interstitial H atom in the vicinity of the a-Y2O3/a-SiO2 interface, depth of 3.8 Å in amorphous Y2O3 from interface 1, 1 O neighbor(s) in charge state +2, 3 Y neighbor(s) in charge state -1, E_F = E_VBM of a-Y2O3, referenced to molecular H2 by HSE (remark: one site in one model; includes a wider rearrangement of the stack; a charge may be bound only by the small cell; its depth differs with its charge; not checked against measurements) -> formation energy of the defect with charge q = +2 -4.00 eV
SiH2Cl adsorbed on Si-terminated CoSi2(111) precovered with 0.7 iPr-dad per nm², 1.49 nm² cell, iPr-dad: 1,4-diisopropyl-1,4-diazabutadiene by rev-vdW-DF2 (remark: this method missed its lab check on clean surfaces) -> formation energy E_f with respect to gaseous SiH4, HCl and H2 -1.91 eV
interstitial O atom in the vicinity of the a-Hf0.5Zr0.5O2/a-SiO2 interface, 4.0 Å into the amorphous Hf0.5Zr0.5O2 from interface 1, bonded to 3 Hf + 1 O at charge +2, bonded to 1 Hf + 1 Si at charge -2, Fermi level at the VBM of amorphous Hf0.5Zr0.5O2, against O2 molecules by HISS (remark: one site in one model; the defect moves or rebonds away from this site; not checked against measurements) -> formation energy of the defect with charge q = 0 1.03 eV
SiH3SiH2SiH2_ad on the NiSi(111) facet terminated by both Ni and Si and already bearing PF3 at a surface density of 2.6 nm⁻², 1.16 nm² surface supercell by rev-vdW-DF2 (remark: this method missed its lab check on clean surfaces) -> reaction energy of formation from gaseous SiH4 and gaseous H2 -0.83 eV, adsorption energy relative to that on the clean surface (positive = destabilized) 0.22 eV
CH3CHCH adsorbate on Al/Cu-terminated θ-phase CuAl2(101) by rev-vdW-DF2 (remark: this method missed its lab check) -> reaction energy of formation from gaseous CH4 and gaseous H2 2.45 eV
oxygen vacancy near the a-La2O3/a-SiO2 interface, depth 2.9 Å from interface 2 into amorphous La2O3, site bonded to 4 La, E_F at VBM(a-La2O3), relative to gas-phase O2 molecules by HISS (remark: one site in one model; includes a wider rearrangement of the stack; not converged with the cell's size; not checked against measurements) -> formation energy of the defect with charge q = 0 6.45 eV
CH3CCHCCH adsorbed on Al-terminated Ni2Al3(10-11) by rev-vdW-DF2 (remark: this method missed its lab check) -> reaction energy of formation from gaseous CH4 and gaseous H2 4.58 eV
CH3O* on PhEt-covered Ru(10-15) (1.8 PhEt nm⁻²), 1.69 nm² cell, PhEt: ethylbenzene by rev-vdW-DF2 (remark: this method missed its lab check on clean surfaces) -> formation energy E_f with respect to gaseous CH4, H2O and H2 0.09 eV
N on O's site in amorphous Ga-Zn oxide (Ga:Zn = 5:1), at an O site originally bonded to Ga at 1.81 Å, Ga at 1.92 Å, Zn at 2.02 Å, Fermi level at the conduction band minimum, against ½N2 and ½O2 by DD-PBE0 (remark: a learned potential made the glass; not checked against measurements, and a related check on crystals missed; one site in one model) -> formation energy at charge +1 6.63 eV, formation energy at charge -1 2.41 eV
interstitial H near the interface of HfO2/SiO2 on Si0.75Ge0.25(001) strained to Si, 1.4 Å into the amorphous SiO2 from interface 1, the upper (001) face of Si0.75Ge0.25 against SiO2, bonded to 2 Si at charge +1, bonded to 1 Si at charge -1, Fermi level at the VBM of Si0.75Ge0.25, against H2 molecules by HISS (remark: one site in one model; its rebonding leaves an atom further out short of a bond; not checked against measurements) -> formation energy of the defect with charge q = 0 1.07 eV, formation energy of the defect with charge q = -1 2.00 eV
H adatom on Al/Ni-terminated NiAl(110) pre-dosed with N(CH3)2 at 4.3 nm⁻², 0.94 nm² surface supercell by r2SCAN+rVV10//rev-vdW-DF2 (remark: the same calculation in rev-vdW-DF2 missed its lab check on clean surfaces) -> energy of formation from H2(g) -0.56 eV, adsorption energy relative to that on the clean surface (positive = destabilized) -0.11 eV
O at an interstitial site in amorphous In-Ga-Zn oxide (In:Ga:Zn = 1:2:1 at. ratio), at a site where it rests at charge 0 as a peroxide ion, with O bonded to Ga at 1.87 Å, Zn at 2.22 Å, and O bonded to Zn at 1.96 Å, In at 2.15 Å, Fermi level at the conduction band minimum, against ½O2 by HSE (remark: a learned potential made the glass; not checked against measurements, and a related check on crystals missed; a single hole may be bound too weakly; one site in one model; includes a lasting rearrangement of the glass) -> formation energy at charge -1 0.39 eV